DFT results

* BaZnAsH (P4/nmm): hybrid DFT (HSE06) calculated band gap 0.95 eV
* Zr3S4Te2 (P-3m1), at 1.5 GPa: TPSS calculated band gap 0.00 eV